PET-MAD-S 1.6 (machine-learned potential) gives NaBiTi2O6 (R3) (+1.6% uniaxial strain along [0001], other dimensions held) an energy difference ΔE with respect to the unstrained lattice of 1.535 meV atom⁻¹ and a uniaxial stress σ (positive in tension) of 2.569 GPa.
DFT-PBEsol gives cubic SnAg2Mn (Fm-3m) a formation energy of 0.17 eV per atom.
WC gives a sheet of ScSnSbSe4 (remark: doubtful) a VBM depth below vacuum of 5.01 eV.
DFT-PBEsol gives tetragonal MgCaS2 (P4/mmm) a computed E_gap of 2.14 eV.
EAM (force field) predicts that monoclinic NiCo3Fe (Cm) (remark: without LO-TO splitting) has a highest Γ-point phonon frequency of 294 cm-1.
DFT-PBEsol predicts that tetragonal GaLuN2 (P4/mmm) has a density of 9.759 g cm⁻³, an average nearest-neighbour interatomic distance of 2.259 Å, a length of lattice vector a of 3.204 Å, a cell parameter along the c axis of 4.519 Å and a ⟨d⟩ from the Lu site to its 6 NNs of 2.264 Å.
hybrid DFT (HSE06) gives trigonal ordered Cd0.5Zn0.5O (P3m1) ((0001) biaxial strain, ε = +4.5%) a computed minimum direct band gap of 1.492 eV.
DFT-PBE predicts that hexagonal Al2CuAg (P-6m2) (-1.5% biaxial strain in (0001), no Poisson relaxation) (remark: doubtful) has an energy difference ΔE with respect to the unstrained lattice of 5.296 meV atom⁻¹.
PET-MAD-S 1.6 (machine-learned potential) predicts that SnSi3 (R3m) has a formation energy of 0.14 eV per atom.
DFT-PBE predicts that hcp Al (P63/mmc) (+0.5% biaxial strain in the (0001) plane) has a wavenumber of the lowest-lying optical phonon at the Brillouin zone centre (negative if imaginary) of 136.0 cm-1.
DFT-PBE predicts that monoclinic GeSi2O6 (C2) ((001) biaxial strain, ε = -2%) has an energy difference ΔE with respect to the unstrained lattice of 3.251 meV atom⁻¹ and an average in-plane normal stress (+ tensile, − compressive) of -1.620 GPa.
GLLB-SC predicts that a sheet of GeBiSbTe4 (isotropic in-plane strain of -0.5%) has a computed E_gap of 0.83 eV.
PET-OMAD-S+D3(BJ) (machine-learned potential) gives SnPtS4 (P2/m) (+1% biaxial strain in the (001) plane) an energy difference ΔE with respect to the unstrained lattice of 1.334 meV atom⁻¹ and an average in-plane normal stress (+ tensile, − compressive) of 1.082 GPa.
DFT-PBE gives cubic CsSnBr3 (Pm-3m) (remark: without LO-TO splitting) a highest Γ-point phonon frequency of 40 cm-1.
DFT-PBEsol gives orthorhombic ordered Hf0.75Zr0.25O2 (Amm2) (+0.8% [100] uniaxial strain) an atomic volume of 11.0 Å³/atom.
DFT-PBEsol predicts that HfSnSi2O8 (I-4m2) has an electron effective mass of 0.42 m_e.
PET-MAD-S 1.6 (machine-learned potential) gives triclinic W6YP4Cl4 (P-1) (-1.6% [010] uniaxial strain) an energy difference ΔE with respect to the unstrained lattice of 2.132 meV atom⁻¹ and a uniaxial stress σ (positive in tension) of -2.362 GPa.
optB88-vdW predicts that orthorhombic Sn8CuAu (C222) has an atomic volume of 25.6 Å³/atom.
DFT-PBEsol predicts that rhombohedral AlYO3 (R32) (-2% [0001] uniaxial strain) has a length of lattice vector a of 5.363 Å, a cell parameter along the c axis of 13.49 Å, a density of 4.859 g cm⁻³, an average nearest-neighbour interatomic distance of 2.002 Å, a minimum first-shell distance around O of 1.966 Å and a largest O–ligand distance in the first coordination shell of 2.131 Å. In the lab, unstrained AlYO3 (Pnma) shows a density of 5.37 g/cm³ (298 K, Ce-activated).
DFT-PBE gives Fe2Mo (P63/mmc) (+1% uniaxial strain along [11-20]) (remark: doubtful) a cell parameter along the c axis of 7.777 Å, a density of 9.335 g cm⁻³, an average nearest-neighbour interatomic distance of 2.443 Å, a minimum first-shell distance around Mo of 2.722 Å, a largest Mo–ligand distance in the first coordination shell of 2.919 Å and an avg. transverse strain εT of -0.239 %. In the lab, unstrained Fe2Mo (hexagonal Laves, P63/mmc) shows a = 4.755, c = 7.767 Å.
PET-OMAD-S+D3(BJ) (machine-learned potential) gives tetragonal Sc2MgSi2 (P4mm) (remark: without LO-TO splitting) a highest Γ-point phonon frequency of 501 cm-1.
DFT (r2SCAN) gives cubic In4PN3 (P-43m) an atomic volume of 17.9 Å³/atom.
DFT-PBEsol gives Rb2Pd3Se4 (Fddd) an atomic volume of 26.3 Å³/atom.
BLYP gives tetragonal NbHfO4 (P-4m2) a DOS within ~0.2 eV of EF of 0.686 states/eV per atom.